Simulation summary

## Pt4BiSb7 [R3]
SCAN results
remark: doubtful: it includes the strain energy of another functional's geometry
ΔE_mix vs. Pa-3 PtBi2 and Pa-3 PtSb2: 6.502 meV per atom

## WMo2S6 [#8], vanadium at the Mo position (site 2 of 2), 1 in every 6 substituted
LDA results
remark: doubtful: it includes the strain energy of another functional's geometry
substitution energy E_sub: -0.11 eV